Computed values

| Formula | Space group | Functional | Result |
|---|---|---|---|
| LiTa3O8 | Pmma | r2SCAN | electrons per atom (filled shells, Ta 5d) 2.3; band centre from the valence band top (filled shells, Ta 5d) -4.09 eV; electrons per atom (filled shells, O 2p) 4.9; band centre from the valence band top (filled shells, O 2p) -2.73 eV |
| C10H10O12Zn2 | P21/c | r2SCAN + SOC | valence spin splitting 0.00 meV; valence spin splitting coefficient α 0.00 eV Å; conduction spin splitting 0.00 meV; conduction spin splitting coefficient α 0.00 eV Å |
| monoclinic AgInAs$_{2}$O$_{7}$ | C2/c, No. 15 | r2SCAN shifted to the HSE06 gap | refractive index at long wavelengths 1.81; electronic permittivity 3.29; refractive index at 589 nm 1.84; birefringence at long wavelengths 0.031; birefringence at 589 nm 0.032; Abbe number 37 |
| tetragonal Pd$_{4}$Au$_{3}$Pb | I4/mmm, No. 139 | r2SCAN | electrons per atom (filled shells, Pb 6p) 2.5; band centre from the Fermi level (filled shells, Pb 6p) -4.23 eV |
| tetragonal TaPt$_{2}$Cu | I4/mmm, No. 139 | r2SCAN | volume 14.8 Å³ per atom |
| ζ′-Au$_{5}$Sn | - | r2SCAN | nearest neighbours (Au–Au) 2.92 Å; nearest neighbours (Au–Sn) 2.96 Å |
| cubic Rh$_{2}$AuIn | Fm$\bar{3}$m, No. 225 | r2SCAN | interband ε2 (0.5 eV) 26; interband ε2 (0.75 eV) 36; interband ε2 (1 eV) 36; interband ε2 (1.25 eV) 26; interband ε2 (1.5 eV) 25; interband ε2 (2 eV) 19 |
| monoclinic Ca$_{3}$Pt$_{7}$Si$_{4}$ | C2/m, No. 12 | r2SCAN | calculated band gap with spin-orbit coupling 0.00 eV |
| monoclinic CaMn$_{5}$Cl$_{12}$ | C2/m, No. 12 | r2SCAN+U+rVV10 shifted to the HSE06 gap | refractive index at long wavelengths 1.79; electronic permittivity 3.22; refractive index at 589 nm 1.82; birefringence at long wavelengths 0.045; birefringence at 589 nm 0.048; Abbe number 41 |
| IrNa₃Cl₇ | Cm | r2SCAN+rVV10 | other spins edge below the valence band top 0.17 eV; other spins edge above the conduction band bottom 2.26 eV |
| triclinic Mn$_{3}$Fe$_{2}$Cr(PO$_{4}$)$_{6}$ | P1, No. 1 | HSE06 | calculated band gap 1.15 eV |
| Ta2FeCo9 | P4/mmm | r2SCAN | interband ε2 (0.5 eV) 49; interband ε2 (0.75 eV) 48; interband ε2 (1 eV) 41; interband ε2 (1.25 eV) 47; interband ε2 (1.5 eV) 45; interband ε2 (2 eV) 39 |
| rhombohedral Sr$_{2}$EuV$_{2}$O$_{8}$ | R$\bar{3}$m, No. 166 | r2SCAN | volume 13.9 Å³ per atom |
| orthorhombic Sr$_{2}$LaAg$_{3}$ | Cmmm, No. 65 | r2SCAN | formation energy -0.25 eV per atom |
| tetragonal PmAsO$_{4}$ | I4$_{1}$/amd, No. 141 | r2SCAN | field gradient Vzz (As) -3.57 ×10²¹ V/m²; field gradient's asymmetry (As) 0.00; quadrupole coupling size (As) 26.9 MHz; highest NQR line (As) 13.4 MHz; field gradient Vzz (O) 12.7 ×10²¹ V/m²; field gradient's asymmetry (O) 0.07 |
| cubic Rb$_{4}$Mg$_{3}$VF$_{12}$ | Im$\bar{3}$m, No. 229 | r2SCAN+U | other spins edge below the valence band top 4.53 eV; other spins edge above the conduction band bottom 0.16 eV |
| NiHfON | P21/m | r2SCAN | elastic constant (C44) 82.4 GPa; elastic constant (C55) 20.8 GPa; elastic constant (C66) 95.9 GPa; elastic constant (C15) 16.1 GPa; elastic constant (C25) 1.1 GPa; elastic constant (C35) 3.5 GPa |
| monoclinic Rb$_{2}$K$_{3}$AgBr$_{6}$ | C2/m, No. 12 | r2SCAN+rVV10 | energy above hull 46 meV/atom; cohesive energy 3.06 eV/atom; density 3.51 g/cm³ |
| trigonal RbLiIn$_{2}$I$_{8}$ | P$\bar{3}$, No. 147 | r2SCAN+rVV10 | band centre from the valence band top (filled shells, I 5p) -1.27 eV |
| Zr5Ir2In4 | Pbam | r2SCAN | nearest neighbours (Zr–Ir) 2.68 Å; nearest neighbours (Ir–In) 2.89 Å; nearest neighbours (Zr–In) 3.09 Å |
| rhombohedral PtSe$_{2}$ | R$\bar{3}$m, No. 166 | r2SCAN+rVV10 | mean electron effective mass 0.31 electron masses |
| monoclinic Rb$_{2}$KPaSe$_{4}$ | P2/m, No. 10 | r2SCAN+rVV10 | electron density of states mass 18 m_e; effective density of conduction states at 300 K 1.9e+21 per cm³; distance to the next conduction band 0.00 eV; hole mass 1.3 m_e; hole density of states mass 1.3 m_e; effective density of valence states at 300 K 3.6e+19 per cm³ |
| tetragonal CaAu$_{2}$Si$_{2}$ | P4/nmm, No. 129 | r2SCAN | reflectance (450 nm) 44 %; reflectance (550 nm) 46 %; reflectance (633 nm) 59 %; reflectance (650 nm) 60 % |
| orthorhombic In$_{5}$As$_{3}$Se$_{3}$ | Pmm2, No. 25 | r2SCAN+rVV10 | hole mass (along a) 0.40 m_e; hole mass (along c) 2.5 m_e |